First-principles data

compound  case  theory  remark  result
adsorbed 4-atom Mg cluster on hydroxylated monoclinic-phase HfO2(-111) carrying 2.3 terminal and 2.3 bridging OH per nm²  lowest form found, unreacted with the surface  PBEsol  the same calculation in r2SCAN+rVV10 missed its lab check  cluster binding energy per atom vs. separated adatoms on the surface (positive = bound) 0.40 eV; E_(N−1) + E1 − EN (adsorbed clusters and isolated adatom) 0.71 eV; excess energy per atom relative to the bulk metal 0.66 eV; E_bind per atom, free-atom reference (positive = stable) 1.05 eV; fragmentation energy into adsorbed clusters of 2 and 2 atoms 0.73 eV
clean RuO2(110) surface with an adsorbed Rh_5 cluster  lowest form found, unreacted with the surface  RPBE  the same calculation in r2SCAN+rVV10 missed its lab check; the intact adatom is only metastable; the slab's magnetism may be an artefact  cluster binding energy per atom vs. separated adatoms on the surface (positive = bound) 1.24 eV; E_(N−1) + E1 − EN (adsorbed clusters and isolated adatom) 2.03 eV
clean InP(110) surface with an adsorbed Fe_3 cluster  lowest form found, including any reaction with the surface  rev-vdW-DF2  the same calculation in r2SCAN+rVV10 missed its lab check; an atom lies within the surface; it reacts with the surface, and a lower structure may well be missing  cluster binding energy per atom vs. separated adatoms on the surface (positive = bound) 0.35 eV; excess energy per atom relative to the bulk metal 0.79 eV; E_bind per atom, free-atom reference (positive = stable) 4.24 eV
clean NiAl(110) surface with an adsorbed Ti_4 cluster  lowest form found, unreacted with the surface  r²SCAN+rVV10  this method missed its lab check  cluster binding energy per atom vs. separated adatoms on the surface (positive = bound) 0.27 eV; E_(N−1) + E1 − EN (adsorbed clusters and isolated adatom) 0.52 eV; excess energy per atom relative to the bulk metal 0.70 eV; E_bind per atom, free-atom reference (positive = stable) 4.17 eV; fragmentation energy into adsorbed clusters of 2 and 2 atoms 1.15 eV
cluster of 2 Sn atoms on Si(111) with each top Si atom bonded to one CH3  lowest form found, unreacted with the surface  HSE06+D3(BJ)//r²SCAN+rVV10  the same calculation in r2SCAN+rVV10 missed its lab check  cluster binding energy per atom vs. separated adatoms on the surface (positive = bound) 0.99 eV; E_(N−1) + E1 − EN (adsorbed clusters and isolated adatom) 1.98 eV; E_bind per atom, free-atom reference (positive = stable) 1.47 eV
Au_5 cluster on Mo(110) with a 1/2 ML (2×1) O overlayer in threefold hollows  lowest form found, unreacted with the surface  RPBE  the same calculation in r2SCAN+rVV10 missed its lab check; a larger cell may hold a lower, longer shape  cluster binding energy per atom vs. separated adatoms on the surface (positive = bound) 0.02 eV; E_(N−1) + E1 − EN (adsorbed clusters and isolated adatom) -0.10 eV; excess energy per atom relative to the bulk metal 0.22 eV; E_bind per atom, free-atom reference (positive = stable) 2.24 eV; fragmentation energy into adsorbed clusters of 3 and 2 atoms -0.33 eV
clean MgO(100) surface with an adsorbed Re_2 cluster  lowest form found, unreacted with the surface  PBEsol  the same calculation in r2SCAN+rVV10 missed its lab check  cluster binding energy per atom vs. separated adatoms on the surface (positive = bound) 2.18 eV; E_(N−1) + E1 − EN (adsorbed clusters and isolated adatom) 4.36 eV; excess energy per atom relative to the bulk metal 5.37 eV; E_bind per atom, free-atom reference (positive = stable) 3.42 eV
6-atom Bi cluster on hydroxylated α-Al2O3(0001), with 15.3 bridging OH per nm²  lowest form found, unreacted with the surface  rev-vdW-DF2  the same calculation in r2SCAN+rVV10 missed its lab check  cluster binding energy per atom vs. separated adatoms on the surface (positive = bound) 1.84 eV; E_(N−1) + E1 − EN (adsorbed clusters and isolated adatom) 2.34 eV; E_bind per atom, free-atom reference (positive = stable) 2.36 eV; fragmentation energy into adsorbed clusters of 4 and 2 atoms 0.99 eV; fragmentation energy into adsorbed clusters of 3 and 3 atoms 1.95 eV
a 2-atom Co cluster on TiN(111), with a full layer of O in the places of the next N, and H on one O in three  lowest form found, unreacted with the surface  RPBE  the same calculation in r2SCAN+rVV10 missed its lab check; rests on an intact structure that is metastable against reacting with the surface; an idealized termination  cluster binding energy per atom vs. separated adatoms on the surface (positive = bound) 0.62 eV; E_(N−1) + E1 − EN (adsorbed clusters and isolated adatom) 1.24 eV; excess energy per atom relative to the bulk metal 2.67 eV; E_bind per atom, free-atom reference (positive = stable) 1.68 eV
4-atom rhodium nucleus on the clean monoclinic WO3(001) surface  lowest form found, unreacted with the surface  r²SCAN+rVV10  this method missed its lab check  cluster binding energy per atom vs. separated adatoms on the surface (positive = bound) 0.18 eV; excess energy per atom relative to the bulk metal 2.12 eV; E_bind per atom, free-atom reference (positive = stable) 3.66 eV; fragmentation energy into adsorbed clusters of 2 and 2 atoms 1.38 eV
Mn_2 on Ru(0001)-(2×2)-O (0.25 ML, hcp sites)  lowest form found, unreacted with the surface  r²SCAN+rVV10  this method missed its lab check; rests on an intact structure that is metastable against reacting with the surface; the slab's magnetism may be an artefact  cluster binding energy per atom vs. separated adatoms on the surface (positive = bound) 0.17 eV; E_(N−1) + E1 − EN (adsorbed clusters and isolated adatom) 0.35 eV; E_bind per atom, free-atom reference (positive = stable) 3.40 eV
Cu_4 cluster on H-terminated 4H-SiC(0001) (one H per top-layer Si atom)  lowest form found, unreacted with the surface  PBEsol  the same calculation in r2SCAN+rVV10 missed its lab check; rests on an intact structure that is metastable against reacting with the surface  cluster binding energy per atom vs. separated adatoms on the surface (positive = bound) 1.02 eV; E_(N−1) + E1 − EN (adsorbed clusters and isolated adatom) 1.66 eV
clean TiC(100) surface with an adsorbed Mn_2 cluster  lowest form found, unreacted with the surface  PBEsol  the same calculation in r2SCAN+rVV10 missed its lab check  cluster binding energy per atom vs. separated adatoms on the surface (positive = bound) 0.47 eV; E_(N−1) + E1 − EN (adsorbed clusters and isolated adatom) 0.93 eV; E_bind per atom, free-atom reference (positive = stable) 2.93 eV
Ti_2 on β-Si3N4(10-10) (4.5 NH2 nm⁻² and 4.5 NH nm⁻²)  lowest form found, unreacted with the surface  HSE06+D3(BJ)//r²SCAN+rVV10  the same calculation in r2SCAN+rVV10 missed its lab check; may include a change of the surface itself; rests on an intact structure that is metastable against reacting with the surface  cluster binding energy per atom vs. separated adatoms on the surface (positive = bound) 0.44 eV; E_(N−1) + E1 − EN (adsorbed clusters and isolated adatom) 0.87 eV; E_bind per atom, free-atom reference (positive = stable) 1.90 eV
a 3-atom Nb cluster on bare cubic TaN(100), distorted  lowest form found, unreacted with the surface  PBEsol  the same calculation in r2SCAN+rVV10 missed its lab check; rests on an intact structure that is metastable against reacting with the surface; a soft, vacancy-free slab, unlike the real crystal  cluster binding energy per atom vs. separated adatoms on the surface (positive = bound) 1.22 eV; E_(N−1) + E1 − EN (adsorbed clusters and isolated adatom) 1.64 eV; excess energy per atom relative to the bulk metal 1.51 eV
a 6-atom Sb cluster on bare Ge(100), with buckled dimers (p(2×2))  lowest form found, unreacted with the surface  r²SCAN+rVV10  this method missed its lab check; may include a change of the surface itself; the intact adatom is only metastable  cluster binding energy per atom vs. separated adatoms on the surface (positive = bound) 0.59 eV; E_(N−1) + E1 − EN (adsorbed clusters and isolated adatom) 1.27 eV
Mn_n cluster (n = 4) adsorbed on a 1T-phase HfS2 monolayer  lowest form found, unreacted with the surface  r²SCAN+rVV10  this method missed its lab check; its magnetic state differs between methods  cluster binding energy per atom vs. separated adatoms on the surface (positive = bound) -0.20 eV; E_(N−1) + E1 − EN (adsorbed clusters and isolated adatom) -0.02 eV; E_bind per atom, free-atom reference (positive = stable) 2.19 eV; fragmentation energy into adsorbed clusters of 2 and 2 atoms 0.38 eV
clean RuAl(110) surface with an adsorbed Au_4 cluster  lowest form found, unreacted with the surface  r²SCAN+rVV10  this method missed its lab check; a larger cell may hold a lower, longer shape; the program warned about an electronic state; the slab's magnetism may be an artefact  cluster binding energy per atom vs. separated adatoms on the surface (positive = bound) 0.18 eV; E_(N−1) + E1 − EN (adsorbed clusters and isolated adatom) 0.36 eV; excess energy per atom relative to the bulk metal -0.04 eV; E_bind per atom, free-atom reference (positive = stable) 3.85 eV; fragmentation energy into adsorbed clusters of 2 and 2 atoms 0.52 eV
clean GaN(10-10) surface with an adsorbed Re_4 cluster  lowest form found, unreacted with the surface  rev-vdW-DF2  the same calculation in r2SCAN+rVV10 missed its lab check; rests on an intact structure that is metastable against reacting with the surface  cluster binding energy per atom vs. separated adatoms on the surface (positive = bound) 1.61 eV; E_(N−1) + E1 − EN (adsorbed clusters and isolated adatom) 2.63 eV; fragmentation energy into adsorbed clusters of 2 and 2 atoms 2.08 eV
Sb_4 on single-layer MoTe2  lowest form found, unreacted with the surface  HSE06+D3(BJ)//r²SCAN+rVV10  the same calculation in r2SCAN+rVV10 missed its lab check  cluster binding energy per atom vs. separated adatoms on the surface (positive = bound) 1.90 eV; E_bind per atom, free-atom reference (positive = stable) 2.58 eV; fragmentation energy into adsorbed clusters of 2 and 2 atoms 3.12 eV
Pd_n cluster (n = 6) adsorbed on a 1T-phase SnS2 monolayer  lowest form found, unreacted with the surface  r²SCAN+rVV10  this method missed its lab check; a larger cell may hold a lower, longer shape; rests on an intact structure that is metastable against reacting with the surface; the flat form isn't level  cluster binding energy per atom vs. separated adatoms on the surface (positive = bound) -0.20 eV; E_(N−1) + E1 − EN (adsorbed clusters and isolated adatom) -0.03 eV; E_bind per atom, free-atom reference (positive = stable) 3.38 eV; fragmentation energy into adsorbed clusters of 4 and 2 atoms 0.48 eV; fragmentation energy into adsorbed clusters of 3 and 3 atoms 0.57 eV
Re_4 cluster on the clean wurtzite ZnO(10-10) surface  lowest form found, unreacted with the surface  HSE06+D3(BJ)//r²SCAN+rVV10  the same calculation in r2SCAN+rVV10 missed its lab check; rests on an intact structure that is metastable against reacting with the surface; the program warned about an electronic state  cluster binding energy per atom vs. separated adatoms on the surface (positive = bound) 2.26 eV; E_bind per atom, free-atom reference (positive = stable) 4.23 eV; fragmentation energy into adsorbed clusters of 2 and 2 atoms 3.01 eV
clean GaAs(110) surface with an adsorbed Mg_5 cluster  lowest form found, unreacted with the surface  PBEsol  the same calculation in r2SCAN+rVV10 missed its lab check; a cluster fell apart in this method; the flat form isn't level  cluster binding energy per atom vs. separated adatoms on the surface (positive = bound) 0.07 eV; excess energy per atom relative to the bulk metal 0.12 eV; E_bind per atom, free-atom reference (positive = stable) 1.60 eV; fragmentation energy into adsorbed clusters of 3 and 2 atoms 0.59 eV
adsorbed Bi cluster of size n = 3 on Al(111)  lowest form found, unreacted with the surface  r²SCAN+rVV10  this method missed its lab check  cluster binding energy per atom vs. separated adatoms on the surface (positive = bound) -0.12 eV; E_(N−1) + E1 − EN (adsorbed clusters and isolated adatom) -0.16 eV; E_bind per atom, free-atom reference (positive = stable) 2.73 eV